Computed values

Within r2SCAN, NbTlSe2 (space group P-6m2) is found to have a ρ_calc of 7.50 g/cm³, an energy relative to competing phases of 37 meV/atom, a cohesive energy Ec of 4.21 eV/atom and a density of states at the Fermi level of 0.51 per eV per atom.

Within r2SCAN, tetragonal antiperovskite Cr3AsN is found to have a formation energy of -0.37 eV/atom.

The (110) surface of BaLaMgRuO6 (space group I-4) was studied in r2SCAN (remark: may be polar), where its surface energy σ equals 1.30 J/m^2.

Sn3PbTe4 (space group Pm-3m) was studied in HSE06 (remark: without spin-orbit coupling), where its calculated Eg equals 0.21 eV.

MgSrBaTeO6 (space group F-43m) was studied in diffusion Monte Carlo on cohesion (with LDA's fixed nodes, against r2SCAN), where its DMC correction to E_coh equals -0.22 eV/atom.

Cu2ZnSnTeSe3 (space group Cm) was studied in HSEsol, where its calculated Eg equals 0.57 eV.

Within r2SCAN, Ni5Mn (space group Cmmm) is found to have a modulus of rigidity (G) of 100 GPa and a Young's modulus (Y) of 256 GPa.

AgIn3Sb2Te2 (space group P-4m2) was studied in r2SCAN+rVV10, where its bulk modulus B equals 45 GPa.

Si2Se (space group Imma) was studied in DD-r2SCANH with spin-orbit coupling, where its calculated Eg equals 0.88 eV.

Sr4HfO6 (space group R-3c) was studied in r2SCAN, where its ρ_calc equals 6.02 g/cm³, its energy relative to competing phases equals 66 meV/atom and its cohesive energy Ec equals 6.00 eV/atom.

Within UppASD on a fit to orders in HSE06, Al2Fe2Bi2O9 (space group Pbam) is found to have a Néel temperature TN adopted in atomistic spin dynamics (ASD) of 26 K.

Within HSE06, InZn2LiSe4 (space group I-42m) is found to have a calculated Eg of 2.50 eV.